DFT results

r2SCAN meta-GGA run on VAu₄ (space group C2/m, No. 12), shear strain of +1.2% between the [010] and [100] directions finished: average distance from each atom to its closest neighbor = 2.821 Å, shortest Au–neighbor distance in the first coordination shell = 2.816 Å, longest Au bond length in the first coordination shell = 3.021 Å
r2SCAN meta-GGA run on Bi₄SnSe₄ (space group C2/m, No. 12), in the Bi₄SnTe₄ lattice finished: average distance from each atom to its closest neighbor = 2.848 Å, d_avg (Se site to first-shell neighbours) = 3.109 Å
r²SCAN+D3(BJ) run on β-vanadium pentoxide, +2% equibiaxial strain in (001), other strain components zero finished: average distance from each atom to its closest neighbor = 1.708 Å, shortest V–neighbor distance in the first coordination shell = 1.576 Å, longest V bond length in the first coordination shell = 1.886 Å
DFT (PBEsol) run on CrN (chromium nitride) (space group I4/mmm, No. 139), uniaxial [100] strain of -3%, laterally clamped finished: average distance from each atom to its closest neighbor = 2.009 Å, shortest Cr–neighbor distance in the first coordination shell = 2.009 Å, longest Cr bond length in the first coordination shell = 2.029 Å